Calculations on Cd₄Hg₂SeS₅ (P3m1) ((11-20) biaxial strain, ε = +1.5%) with DFT-r2SCAN yield a volume of 26.5 Å³/atom.

With DFT-r2SCAN, we obtain for sodium magnesium zinc arsenide (Na₂MgZnAs₂) (P-4m2) ((001) biaxial strain, ε = +2%) a volume of 22.0 Å³/atom.

Calculations on cadmium zinc telluride (Cd₃ZnTe₄) (P3m1) with GLLB-SC yield a mean electron effective mass of 0.10 m_e.

Calculations on a sheet of MoSeTe (-2.4% biaxial strain in its plane) with Stillinger-Weber (force field) yield an energy relative to the unstrained cell of 15.15 meV/atom and a mean in-plane stress, positive in tension of -3.109 N/m.

Calculations on MgZnO2 (P3m1) (+3% biaxial strain in the (11-20) plane) with DFT (LDA) yield an energy relative to the unstrained cell of 10.86 meV/atom and a mean in-plane stress, positive in tension of 5.330 GPa.

Calculations on elpasolite (dipotassium sodium hexafluoroaluminate) ((111) biaxial strain, ε = -2.25%) with PET-MAD-S 1.6 (machine-learned potential) yield an energy relative to the unstrained cell of 4.448 meV/atom and a mean in-plane stress, positive in tension of -2.481 GPa.

With PBE+D3(BJ), we obtain for TiCl₂ (titanium dichloride) (P-3m1) (at p = 0.5 GPa) (remark: doubtful) a net magnetic moment of 0.05 μB/atom.

With DFT-PBEsol, we obtain for GeSi₂O₆ (C222) ((010) biaxial strain, ε = -1.6%) an energy relative to the unstrained cell of 4.164 meV/atom and a mean in-plane stress, positive in tension of -2.679 GPa.

With SevenNet-0 (machine-learned potential), we obtain for the Ir-Ni-Cu-Al compound IrNiCuAl₃ (Cmcm) a lowest optical phonon at the zone centre (negative if imaginary) of -54.58 cm⁻¹.

With DFT-HSE06, we obtain for CaSrTiZrO₆ (F-43m) a computed band gap of 4.00 eV.

Calculations on titanium iridium silicide (Ti₃IrSi₄) (Pm) (under uniaxial strain of -3% in the [001] direction, other dimensions fixed) with DFT-PBEsol yield a density of states within about 0.2 eV of the Fermi level of 0.521 states/eV per atom, an energy relative to the unstrained cell of 8.996 meV/atom and a uniaxial stress, positive in tension of -7.049 GPa.

With DFT (LDA), we obtain for In₂Ga₂Se₃Te (P3m1) ((0001) biaxial strain, ε = +1.5%) an energy relative to the unstrained cell of 2.870 meV/atom and a mean in-plane stress, positive in tension of 1.130 GPa.